{"compound": "gallium antimonide", "space_group": "P6_3/mmc, #194", "method": "PW91", "remark": "doubtful: it includes the strain energy of another functional's geometry", "E − E_WZ [meV per atom]": 219.0}
{"compound": "zinc-blende indium phosphide", "measured": "bulk modulus = 71.1 GPa (zincblende, 300 K, derived from measured elastic constants, ultrasonic wave velocity)", "method": "PET-OMAD-S+D3(BJ) (machine-learned potential)", "K_0 [GPa]": 71}
{"compound": "B1 N2 Sc1", "space_group": "C2/m, #12", "method": "DFT-PBE", "cell volume per atom [Å³/atom]": 9.4}
{"compound": "Cu1 F6 Sn1", "space_group": "R-3, #148", "system": "-1% uniaxial strain along [0001]", "method": "DFT-PBEsol", "net magnetic moment μ [μ_B/atom]": 0.12}
{"compound": "Re4Se3Te5", "space_group": "P3m1", "method": "DFT (LDA)", "DOS near E_F (about ±0.4 eV) [states/eV per atom]": 0.876, "maximum site-projected spin moment [μB]": 0.004}
{"compound": "Hf4 S3 Se2 Te3", "system": "ultrathin sheet, +2% biaxial strain in its plane", "method": "DFT-PBE", "remark": "doubtful: the gap is so narrow that the bands may be crossed or inverted", "calculated VBM–CBM gap [eV]": 0.02}
{"compound": "Al4 N3 P1", "space_group": "P3m1, #156", "method": "DFT-PBEsol", "enthalpy of formation [eV atom⁻¹]": -1.04}
{"compound": "P1 Te3 Ti1", "space_group": "R-3, #148", "method": "DFT (LDA)", "remark": "doubtful: it includes the strain energy of another functional's geometry", "enthalpy of formation [eV atom⁻¹]": -0.25}
{"compound": "Co1 Ir1 Nb1 Ni1", "space_group": "Pmmm, #47", "method": "DFT-PBE", "net magnetic moment μ [μ_B/atom]": 0.17}
{"compound": "Ce2 O8 P1 Ta1", "space_group": "Cm, #8", "method": "HSE06+D3(BJ)", "maximum site-projected spin moment [μB]": 0.938}
{"compound": "platinum silicide", "space_group": "P2_13, #198", "method": "WC", "remark": "without LO-TO splitting", "highest-frequency Γ mode without LO–TO splitting [cm-1]": 313}
{"compound": "ReSnS2Te2", "space_group": "Imm2", "system": "-0.5% biaxial strain in the (100) plane", "method": "DFT-r2SCAN", "length of lattice vector a [Å]": 6.931, "unit cell dimension b [Å]": 8.446, "cell length c [Å]": 11.38, "theoretical density [g/cm³]": 6.225, "mean NN distance [Å]": 2.534, "d_min(Te–first shell) [Å]": 2.744}
{"compound": "Br1 Ga1 Sb1", "space_group": "P-3m1, #164", "method": "r²SCAN+rVV10", "DOS near E_F (about ±0.2 eV) [states/eV per atom]": 0.397}
{"compound": "manganese(II) bromide", "system": "ultrathin sheet, +1.5% biaxial strain in its plane", "method": "MACE-MPA-0 (machine-learned potential)", "min. optical phonon freq. at Γ (imag. as negative) [cm-1]": 69.79}
{"compound": "Ge5 Si3", "space_group": "Pm, #6", "system": "+1% biaxial strain in the (010) plane", "method": "AM05", "calculated VBM–CBM gap [eV]": 0.18}
{"compound": "4H-silicon carbide", "space_group": "P6_3mc, #186", "system": "-3% uniaxial strain along [0001], other dimensions held", "measured": "unstrained SiC (4H, P63mc): band gap = 3.26 eV (below 5 K)", "method": "DFT-HSE06", "calculated VBM–CBM gap [eV]": 3.01}